{"formula": "cubic CeS", "sg": "Fm-3m, no. 225", "xc": "DFT (PBEsol)", "heat of formation [eV/atom]": -2.09, "experiment": "formation enthalpy -459.4 kJ/mol (298 K)"}
{"formula": "orthorhombic ordered Al0.75In0.25N", "sg": "Cmmm, no. 65", "xc": "DFT (PBE)", "heat of formation [eV/atom]": -0.68}
{"formula": "monoclinic Sn2HfSiO8", "sg": "C2, no. 5", "xc": "r2SCAN+rVV10", "remark": "doubtful: it includes the strain energy of another functional's geometry", "heat of formation [eV/atom]": -2.34}
{"formula": "rhombohedral AuInSb2", "sg": "R3m, no. 160", "xc": "DFT (PBE)", "heat of formation [eV/atom]": 0.04}
{"formula": "Rb2HfI3Cl3", "sg": "Fmm2", "xc": "DFT (PBE)", "heat of formation [eV/atom]": -1.67}
{"formula": "hexagonal ZnCo", "sg": "P6/mmm, no. 191", "xc": "PET-OMat-S (machine-learned potential)", "heat of formation [eV/atom]": 0.08}
{"formula": "tetragonal ordered Ca2Si0.5Ge0.5", "sg": "P4/mmm, no. 123", "xc": "DFT (PBEsol)", "heat of formation [eV/atom]": -0.53}
{"formula": "TiWCN", "sg": "P3m1", "xc": "DFT-LDA", "remark": "doubtful: it includes the strain energy of another functional's geometry", "heat of formation [eV/atom]": -1.04}
{"formula": "CoNiAs2", "sg": "P-3m1", "xc": "PET-OMat-S (machine-learned potential)", "heat of formation [eV/atom]": -0.26}
{"formula": "Tl3VSe2S2", "sg": "Fmm2", "xc": "MACE-MPA-0 (machine-learned potential)", "heat of formation [eV/atom]": -0.59}
{"formula": "gahnite (ZnAl2O4)", "xc": "MACE-MPA-0 (machine-learned potential)", "heat of formation [eV/atom]": -2.78, "experiment": "formation enthalpy -2071 kJ/mol (298 K)"}
{"formula": "rhombohedral Ti2NiCoO6", "sg": "R3, no. 146", "xc": "r2SCAN meta-GGA", "remark": "not the ground state", "heat of formation [eV/atom]": -2.47}
{"formula": "orthorhombic VTiO4", "sg": "Cmmm, no. 65", "xc": "DFT (PBE)", "remark": "doubtful: it includes the strain energy of another functional's geometry", "heat of formation [eV/atom]": -2.71}
{"formula": "tetragonal ordered Rb0.5Na0.5F", "sg": "P4/mmm, no. 123", "xc": "DFT (PBEsol)", "heat of formation [eV/atom]": -2.55}
{"formula": "rhombohedral GeSb2Te4", "sg": "R3m, no. 160", "xc": "MACE-MPA-0 (machine-learned potential)", "remark": "doubtful: it includes the strain energy of another functional's geometry", "heat of formation [eV/atom]": -0.14, "experiment": "GeSb2Te4 (layered tetradymite-like, R-3m): formation enthalpy -79.14 kJ/mol (298 K, silver-saturated, extrapolated from 455-505 K, EMF of galvanic cells)"}
{"formula": "triclinic In6Ga2BAl3Sb12", "sg": "P1, no. 1", "xc": "DFT (PBEsol)", "heat of formation [eV/atom]": 0.01}
{"formula": "Ca3MgO4", "sg": "Pm-3m", "xc": "TPSS", "remark": "doubtful: it includes the strain energy of another functional's geometry", "heat of formation [eV/atom]": -2.87}
{"formula": "CdZnSSe", "sg": "R3m", "xc": "DFT (PBEsol)", "heat of formation [eV/atom]": -0.66}
{"formula": "monoclinic ordered Hf0.5Zr2.5CN2", "sg": "Pm, no. 6", "xc": "DFT (PBEsol)", "heat of formation [eV/atom]": -1.67}
{"formula": "AuCu3-type Sn3La", "xc": "WC", "remark": "doubtful: it includes the strain energy of another functional's geometry", "heat of formation [eV/atom]": -0.63, "experiment": "formation enthalpy -60.6 kcal/mol, or -0.657 eV/atom (AuCu3 type)"}
{"formula": "monoclinic ordered Sn0.2Si0.7Ge0.1", "sg": "Cm, no. 8", "xc": "r2SCAN meta-GGA", "heat of formation [eV/atom]": 0.09}
{"formula": "monoclinic MnMgS2", "sg": "Cm, no. 8", "xc": "SevenNet-0 (machine-learned potential)", "remark": "not the ground state", "heat of formation [eV/atom]": -0.88}
{"formula": "monoclinic ordered ZnS0.75Se0.125Te0.125", "sg": "Cm, no. 8", "xc": "DFT (PBE)", "remark": "doubtful: it includes the strain energy of another functional's geometry", "heat of formation [eV/atom]": -0.72}
{"formula": "FeB-type LaSi", "sg": "Pnma, no. 62", "xc": "WC", "remark": "doubtful: it includes the strain energy of another functional's geometry", "heat of formation [eV/atom]": -0.76, "experiment": "formation enthalpy -130 kJ/mol (298 K)"}